Computed values

r2SCAN predicts that TiCa$_{4}$N$_{4}$ (P-1) has an rms displacement u$_{rms}$ of N along [100] at T = 298 K of 0.087 angstrom, a b-axis RMS displacement of N at 298 K of 0.084 angstrom and an rms displacement of N along c at 298 K of 0.086 angstrom.
r2SCAN gives Y2Cu2O5 (Pnma) an rms displacement u$_{rms}$ of Y along [100] at T = 298 K of 0.064 angstrom, a b-axis RMS displacement of Y at 298 K of 0.077 angstrom, an rms displacement of Y along c at 298 K of 0.065 angstrom, an rms displacement u$_{rms}$ of Cu along [100] at T = 298 K of 0.093 angstrom, a b-axis RMS displacement of Cu at 298 K of 0.063 angstrom and an rms displacement of Cu along c at 298 K of 0.095 angstrom.